With r²SCAN, we obtain for a S_O center in monoclinic hafnium oxide (3-coordinate O site, mean O–Hf bond length 2.08 Å, spin-only moments 0 μB (charge +8) and 1 μB (charge +7)) (remark: it has rearranged away from the named sites; the same atoms are lower as another defect; one charge is never the lowest (negative U); an unsure charge correction; such values missed their lab check) a relaxation energy (charge +7, from the geometry of charge +8) of 2.72 eV.